Simulation summary

When gaseous GeI2 (name: diiodogermylene) is calculated with binary-encounter-Bethe (BEB) theory on Hartree-Fock orbitals with an ωB97M-V threshold (remark: not checked against measurements), the electron-impact ionization rate coefficient (Maxwellian electrons, kT = 2 eV) is 9e-16 m³/s, the electron-impact ionization rate coefficient (Maxwellian electrons, kT = 3 eV) is 6.2e-15 m³/s, the electron-impact ionization rate coefficient (Maxwellian electrons, kT = 5 eV) is 3.3e-14 m³/s and the electron-impact ionization rate coefficient (Maxwellian electrons, kT = 10 eV) is 1.4e-13 m³/s. When the reaction B (second layer) + Ge (top layer) → B (top layer) + Ge (second layer) (direct exchange between the top two layers; the two bonded atoms swap places directly, with no adatom or vacancy to help) on bare germanium (001) wafer surface, 2×1 reconstructed (slab model with a 2.56 nm² lateral cell) is calculated with transition-state theory on r2SCAN+rVV10 (remark: not checked against measurements; a bare dimer is flat rather than buckled in some state), the log10 of the rate constant of crossing the barrier in s⁻¹ (300 °C) is -4.9, the log10 of the rate constant of crossing the barrier in s⁻¹ (400 °C) is -2.1 and the log10 of the rate constant of crossing the barrier in s⁻¹ (500 °C) is -0.1.